First-principles data

Crystal, Space group, Case, Method, Mean nearest-neighbour (NN) spacing [Å], ⟨d⟩ from the Ni site to its 12 NNs [Å]
tetragonal CdNbNi2, "P4/mmm, no. 123", in the unit cell of CdNbPt2, DFT-r2SCAN, 2.770, 2.867